Calculated properties

- Hf11Mn2Os8Ir3 [P-3m1]: r²SCAN ΔHf -0.71 eV atom⁻¹
- InSeF [C2/m]: r²SCAN+rVV10 ΔHf -1.60 eV atom⁻¹
- Na8Si(SO4)6 [P-3]: r²SCAN+rVV10 ΔHf -1.94 eV atom⁻¹
- ScZr2SnN2 [P63/mmc]: r²SCAN ΔHf -1.52 eV atom⁻¹